DFT results

formula  space group  functional  result
BaCaF2Cl2  Imma  WC  average volume per atom 20.2 Å^3/atom
AlSe  C2/m  DFT (r2SCAN)  calculated E_gap 1.55 eV